| Compound | Symmetry | Case | Theory | Remark | Result | observed |
|---|---|---|---|---|---|---|
| Al2MgSiO6 | P-3m1 | (0001) in-plane biaxial strain of +3% | PBEsol+D3(BJ) | - | average electron effective mass 0.42 m_0 | - |
| full-Heusler Co2VSi | - | - | DFT (PBEsol) | - | density ρ 7.376 g/cm3; average distance from each atom to its closest neighbor 2.433 angstrom; lattice parameter along the a axis 5.618 angstrom; mean distance d_avg of the 8 nearest atoms from the V site 2.433 angstrom | a = 5.657 Å (Heusler) |
| lead strontium zirconium oxide (PbSrZr2O6) | P4/mmm | - | DFT (PBE) | - | ΔEf -2.87 eV per atom | - |
| tantalum vanadium oxide (TaVO4) | P21/c | - | MACE-MPA-0 (machine-learned potential) | without LO-TO splitting | maximum zone-center phonon frequency (no LO-TO splitting) 824 cm^-1 | - |
| platinum iridium aluminum arsenide (PtIrAlAs) | Pmn21 | - | rSCAN | - | N(E) within ~0.2 eV of EF 0.229 states/eV per atom | - |
| Y3CH5 | P-62m | - | AM05 | - | ΔEf -0.26 eV per atom | - |
| Mn-Rh-Cu-Sn compound MnRhCuSn | F-43m | under 15 GPa pressure | DFT (PBE) | - | N(E) within ~0.2 eV of EF 0.531 states/eV per atom; ⟨vF⟩ 4.775 10⁵ m/s; spin polarization near EF -19.83 %; largest atomic spin magnetic moment 3.247 μ_B | - |
| hafnium zirconium tin oxide (Hf2ZrSnO8) | P1 | +2.4% strain applied along the [001] axis | vdW-DF-C09 | - | theoretical band gap Eg 3.30 eV | - |
| CoNi2CuAl4 | Pmmm | +0.75% uniaxial strain along [001] | DFT (PBEsol) | - | mean atomic volume 11.9 Å^3/atom | - |
| NbWSe4 | P-6m2 | - | DFT (PBEsol) | doubtful: it includes the strain energy of another functional's geometry | ΔEf -0.73 eV per atom | - |
| Sn3GeO8 | Immm | -1.5% strain applied along the [010] axis | PET-MAD-S 1.6 (machine-learned potential) | - | mean atomic volume 11.3 Å^3/atom | - |
| cinnabar-type HgSe | P3121 | +3% biaxial strain in the (10-10) plane | HSE06@PBE | - | theoretical band gap Eg 1.13 eV | unstrained HgSe (F-43m): band gap = 0.0 eV (zero-gap material) |